Simulation summary

* tetragonal SiS2 (I-42d), (110) surface, 7.6 Å film: PBE ionization potential 6.70 eV
* GaAlP2 (R3m), (11-20) surface, 7.8 Å film: PBE+D3(BJ) electron affinity 4.23 eV
* Zn2SSe (P3m1), (11-20) facet, film 3.8 angstroms in thickness: HSE06@PBE theoretical smallest direct gap 3.951 eV
* hafnium niobium nitride Hf3Nb5N8 (Pmm2), V_Nb[0] center (site 3 of 4), 32-site supercell, all Δμ = 0 relative to the elemental phases: PBE (remark: doubtful: it includes the strain energy of another functional's geometry) E_f 1.51 eV